First-principles data

r2SCAN+SOC predicts that Cs2 F12 Ga3 Na1 in R-3m, rhombohedral has a valence spin splitting of 0.00 meV, a valence spin splitting coefficient α of 0.00 eV Å, a conduction spin splitting of 0.00 meV and a conduction spin splitting coefficient α of 0.00 eV Å.
r2SCAN+rVV10 predicts that Br6 Cs3 Sb1 in P42/m, tetragonal has a volume of 38 Å³ per atom.
DFT (r2SCAN) predicts that Ag1 Ga3 La2 in Fmmm, orthorhombic has an interband ε2 (0.5 eV) of 60, an interband ε2 (0.75 eV) of 35, an interband ε2 (1 eV) of 22, an interband ε2 (1.25 eV) of 23, an interband ε2 (1.5 eV) of 19 and an interband ε2 (2 eV) of 15.
r2SCAN shifted to the HSE06 gap gives F7 La1 Sn1 in P21, monoclinic a refractive index at 589 nm (at 22° from a) of 1.45, a refractive index at 589 nm (along b) of 1.46 and a refractive index at 589 nm (at 34° from c) of 1.47.
DFT (r2SCAN) predicts that Cr1 Ru2 in Cm, monoclinic has a magnetic moment of 0.0 μB per atom.
DFT (r2SCAN) gives As3 Rh4 Sn1 in Imm2, orthorhombic a states at the Fermi level per eV per atom of its element (Rh 4d) of 0.43, a states at the Fermi level per eV per atom of its element (Sn 5s) of 0.036, a states at the Fermi level per eV per atom of its element (Sn 5p) of 0.27, a states at the Fermi level per eV per atom of its element (As 4s) of 0.039 and a states at the Fermi level per eV per atom of its element (As 4p) of 0.20.
DFT (r2SCAN) predicts that Ca1 Co1 Mn1 P2 in I-4m2, tetragonal has a log moment slope with log volume of 1.59 and a hydrostatic bulk modulus of 55.6 GPa.
DFT (r2SCAN) predicts that Au5 Cu4 Ga1 in P4/mmm, tetragonal has a field gradient Vzz (Ga) of -2.17 ×10²¹ V/m², a field gradient's asymmetry (Ga) of 0.00, a quadrupole coupling size (Ga) of 8.97 MHz and a highest NQR line (Ga) of 4.48 MHz.
DFT (r2SCAN) gives Ba2 Ga3 Ge4 Pd1 in P-4m2, tetragonal a formation energy of -0.5 eV per atom.
DFT (r2SCAN) gives Ir1 Mn1 Ti2 in Fm-3m, cubic an elastic constant (C11) of 432 GPa, an elastic constant (C12) of 124 GPa and an elastic constant (C44) of 93.0 GPa.
r2SCAN shifted to the HSE06 gap predicts that Cs1 K2 O5 Rb1 Sb2 in Cm, monoclinic has a refractive index at 589 nm (at 18° from a) of 1.78, a refractive index at 589 nm (at 27° from c) of 1.86 and a refractive index at 589 nm (along b) of 1.86.
r2SCAN+U predicts that Ca1 F4 V1 in I41md, tetragonal has a bulk modulus of 86 GPa.
DFT (r2SCAN) gives Y2Zn3Sn in Pmm2 a permittivity at 633 nm (ε1) of -2.0 and a permittivity at 633 nm (ε2) of 14.
r2SCAN+rVV10 gives K4 La3 Pa1 S8 in R-3m, rhombohedral a volume of 28 Å³ per atom.
DFT (r2SCAN) gives C1 Co1 Ru2 Y1 in P4/mmm, tetragonal a colour CIELAB (L*) of 76, a colour CIELAB (a*) of 0.00, a colour CIELAB (b*) of 1 and a colour CIELAB (C*) of 1.
DFT (r2SCAN) predicts that Sr2La3NpN6 in C2/m has an electrons per atom (filled shells, Np 5f) of 3.8, a band centre from the valence band top (filled shells, Np 5f) of -1.09 eV, an electrons per atom (filled shells, N 2p) of 4.1 and a band centre from the valence band top (filled shells, N 2p) of -2.02 eV.
r2SCAN+rVV10 gives ordered Rb1.5Na0.5S in Ibam, orthorhombic a volume of 32 Å³ per atom.
DFT (r2SCAN) gives Eu(TeO3)Cl in Pnma an energy above hull of 0.0 meV/atom, a cohesive energy of 4.41 eV/atom, a density of 4.93 g/cm³ and a formation energy with spin-orbit coupling of -2.036 eV/atom.
hybrid DFT (HSE06) predicts that Co1 Cu2 F8 in P-1, triclinic has a sizes of the largest moments within atomic spheres (Co) of 3.16 μB, a sizes of the largest moments within atomic spheres (Cu) of 1.06 μB and a sizes of the largest moments within atomic spheres (F) of 0.19 μB.
r2SCAN+rVV10 predicts that Br6 Cu2 Sb1 in C2/m, monoclinic has a computed band gap with spin-orbit coupling of 0.00 eV.
r2SCAN+U+rVV10 gives W4PCl11 in P1 a bulk over shear modulus of 2.02, a longitudinal sound speed of 2.42 km/s, a transverse sound speed of 1.32 km/s, a mean sound speed of 1.48 km/s, a Debye temperature of 150 K and a minimum lattice thermal conductivity of 0.33 W/(m K).
DFT (r2SCAN) predicts that Ni1 Rh3 Sb4 Sr2 in P-4m2, tetragonal has a colour CIELAB (L*) of 73, a colour CIELAB (a*) of 0.00, a colour CIELAB (b*) of 10 and a colour CIELAB (C*) of 10.
hybrid DFT (HSE06) gives C19H16N2O in P-1 a computed band gap of 3.6 eV.
DFT (r2SCAN) predicts that Ge3 Yb2 Zn3 in C2/m, monoclinic has a resistivity times mean free path along worst axis of 38.0 ×10⁻¹⁶ Ω m².